## GaAlNAs (Cm, No. 8), Cm order with 50% unlike pairs
DFT-PBE results
remark: doubtful: it includes the strain energy of another functional's geometry
formation enthalpy: -0.4 eV per atom

## NaBiO₃ (sodium bismuthate) (R3c, No. 161)
MACE-MPA-0 (machine-learned potential) results
formation enthalpy: -1.3 eV per atom

## CaMn₃O₇ (R-3, No. 148)
PBE+U results
formation enthalpy: -2.2 eV per atom

## HgPSe₂ (R-3m, No. 166)
WC results
formation enthalpy: 0.0 eV per atom

## In₄B₄As₃Bi₅ (Pmm2, No. 25)
DFT-PBEsol results
formation enthalpy: 0.5 eV per atom

## ordered W₀.₇₅Mo₀.₂₅S₂ (P-6m2, No. 187)
TPSS results
remark: doubtful: it includes the strain energy of another functional's geometry
formation enthalpy: -0.8 eV per atom

## Pb₂CGe (P3m1, No. 156)
optB88-vdW results
remark: doubtful: it includes the strain energy of another functional's geometry
formation enthalpy: 1.0 eV per atom

## InAlN2 (P4/mmm)
DFT-PBEsol results
formation enthalpy: -0.4 eV per atom

## Cd₃Mg₃S₄Se₂ (P3m1, No. 156)
DFT-PBE results
formation enthalpy: -1.0 eV per atom

## SnPbSTe (R3m, No. 160)
rev-vdW-DF2 results
formation enthalpy: -0.3 eV per atom

## AuScSSe (Pmm2, No. 25)
PET-OMat-S (machine-learned potential) results
remark: doubtful: it includes the strain energy of another functional's geometry
formation enthalpy: -0.9 eV per atom

## ordered Cd₀.₅Zn₀.₅In₂O₄ (F-43m, No. 216)
MACE-MPA-0+D3(BJ) (machine-learned potential) results
formation enthalpy: -1.7 eV per atom

## Ta₂NbN₃ (P-6, No. 174)
SevenNet-l3i5 (machine-learned potential) results
formation enthalpy: -1.2 eV per atom

## VNbSe₄ (P2₁/c, No. 14)
DFT (r2SCAN) results
formation enthalpy: -0.8 eV per atom

## AgAlW₂O₈ (P2/c, No. 13)
DFT-PBEsol results
formation enthalpy: -2.1 eV per atom

## AgAsO₂ (C2/m, No. 12)
DFT-PBEsol results
formation enthalpy: -0.7 eV per atom

## rock-salt zinc oxide (Fm-3m, No. 225)
vdW-DF results
formation enthalpy: -1.6 eV per atom
experiment: ZnO (P63mc): formation enthalpy -1.8048 eV/atom (298.15 K)

## HfTiNb2Si4 (Pmmm)
DFT-PBE results
formation enthalpy: -0.4 eV per atom

## Sr₂TiPbO₆ (P4/mmm, No. 123)
DFT-PBE results
formation enthalpy: -2.3 eV per atom

## In4TeSe2S (Fmm2)
DFT (LDA) results
formation enthalpy: -0.4 eV per atom

## Cu2NF (P-4m2)
PBE+D3(BJ) results
formation enthalpy: -0.1 eV per atom

## InYAl₂N₄ (P-42m, No. 111)
DFT-PBEsol results
formation enthalpy: -1.0 eV per atom

## In₂GeSiO₇ (Cm, No. 8)
SevenNet-0 (machine-learned potential) results
formation enthalpy: -2.0 eV per atom

## TiPtS₄ (P2/m, No. 10)
DFT (LDA) results
remark: doubtful: it includes the strain energy of another functional's geometry
formation enthalpy: -1.0 eV per atom